Computed values

DFT (r2SCAN) gives tetragonal Fe2TiSn (No. 123) a DOS at EF with SOC of 0.56 per eV per atom.